When a dangling bond of Ge3≡Ge• type near the Ge(001)/SiO2 interface (Fermi level at the VBM of Ge, H2 molecules as reference, 1.0 Å into Ge from interface 2) is calculated with r²SCAN (remark: one site in one model; not checked against measurements), the defect formation energy at charge 0, measured from the H-passivated configuration of the site is 0.77 eV and the defect formation energy at charge -1, measured from the H-passivated configuration of the site is 0.51 eV.